Calculated properties

Calculations on cubic Co1 In1 Mg1 Zr1 in #216 with GGA-PBEsol (remark: without LO-TO splitting) yield a top optical phonon of 316 cm⁻¹.